Simulation summary

formula	system	functional	remark	result
H-occupied O vacancy in amorphous Ga-Zn oxide with Ga:Zn = 1:5	E_F at the CBM, chemical potentials referenced to ½O2 and ½H2	HSE06 (relaxed in HSE06)	a learned potential made the glass; not checked against measurements; some of its traps are shallow in r2SCAN, and may ionise in a larger cell	SD of E_form over sites (charge state -1) 0.30 eV
ZnTe	B incorporated on the Te sublattice (B_Te)	r2SCAN+rVV10 with HSE06 band edges	spin-orbit coupling matters here, and is left out; an unsure finite-size correction	ε(2-/3-) − E_v 1.79 eV; E_c − ε(2-/3-) 0.53 eV
oxygen interstitial near the heterointerface of an amorphous Al2O3 film on amorphous InGa3Zn2O8	depth of 2.9 Å in amorphous Al2O3 from interface 2, 4 Al neighbor(s) in charge state +2, 3 Al neighbor(s) in charge state -2	HISS	one site in one model; the defect moves or rebonds away from this site; the same calculation in HSE06 missed its lab check	effective Hubbard correlation energy U of the defect at charge +1 -0.69 eV
hydroxylated m-ZrO2(-111) with 4.5 bridging OH/nm²	reaction O-H* + Hf(MeCp)2Me2 → O-Hf(MeCp)Me2* + MeCpH (Hf(MeCp)2Me2 = dimethylbis(methylcyclopentadienyl)hafnium), 1.33 nm² supercell, gas pressure 10 Pa	transition-state theory on rev-vdW-DF2//r2SCAN+rVV10	this method missed its lab check on sticking probabilities; a lower path may exist; with estimated vibrations	log10 of the surface reaction rate constant relative to the adsorbed state, k in s⁻¹, T = 250 °C 0.8
Si	B–Mn complex (B_Si–Mn_i), charge +1, spin 5/2, about C3v symmetry, nucleus: Si with 4 Si at 2.35 to 2.36 Å, 4.64 Å from the atom with the most spin, mean of 3 alike	PBEsol on HSE06 geometries	-	N↑ − N↓ in the atom's Voronoi cell 0.013 electrons
I transfer from adsorbed SiI2OC(CH3)(CHC(CH3)(O)) to the Si-terminated (011) surface of MnP-type RhSi (lattice constants b < a < c) to form SiIOC(CH3)(CHC(CH3)(O))* and I*	-	harmonic transition-state theory on rev-vdW-DF2	this method missed its lab check on barriers; the barrier may be too low, as DFT didn't follow the whole path	log₁₀ of the forward rate constant k_f (s⁻¹) at 200 °C 8.4; log₁₀ of the forward rate constant k_f (s⁻¹) at 300 °C 9.1; log₁₀ of the forward rate constant k_f (s⁻¹) at 400 °C 9.6; base-10 logarithm of the per-site reverse rate constant in s⁻¹ at 300 °C and unit coverages 4.7
the gas-phase dissociative ionization e⁻ + SF4Br → SF4 + Br⁺ + 2 e⁻	-	B2GP-PLYP-D3(BJ)//ωB97X-D3(BJ)	not checked against measurements; a species has a lower, rearranged form; the neutral has a lower form	0 K thermochemical limit for the reaction 10.89 eV
InGaZnO4 in the amorphous phase	O atom (bonded to 2 In and 1 Zn; 2.86 Å from the defect) at interstitial H (charge +1; as a hydroxyl; nearest metals Ga at 2.4 Å, In at 2.6 Å, Ga at 2.8 Å, Ga at 2.9 Å and Zn at 3.0 Å)	HSE06 on r2SCAN geometries	such values missed their lab check; a learned potential made the glass; includes a lasting rearrangement of the glass	¹⁷O quadrupolar coupling constant C_Q 5.37 MHz